{"formula": "O vacancy in the vicinity of the a-InGaZnO4/a-SiO2 interface (model no. 2)", "case": "0.5 Å into the amorphous InGaZnO4 from interface 1", "xc": "TASK", "remark": "one site in one model; a metastable level in HSE06; the glass itself may hold the carrier; includes a wider rearrangement of the stack; the same calculation in HSE06 missed its lab check", "(+1/0) charge transition level above the VBM of amorphous InGaZnO4 [eV]": 1.70}
{"formula": "N-decorated O vacancy near the interface of amorphous Al2O3 on amorphous InGaZnO4", "case": "2.5 Å into the amorphous InGaZnO4 from interface 2", "xc": "HISS", "remark": "one site in one model; a metastable level in HSE06; includes a wider rearrangement of the stack; the same calculation in HSE06 missed its lab check", "(0/-1) charge transition level above the VBM of amorphous InGaZnO4 [eV]": 1.89}
{"formula": "an O vacancy with added H near the interface of amorphous HfO2 on amorphous InGaZnO4", "case": "1.0 Å into the amorphous InGaZnO4 from interface 1", "xc": "hybrid DFT (HSE06)", "remark": "one site in one model; one charge is only metastable; the glass itself may hold the carrier; this method missed its lab check", "(0/-1) charge transition level above the VBM of amorphous InGaZnO4 [eV]": 3.00}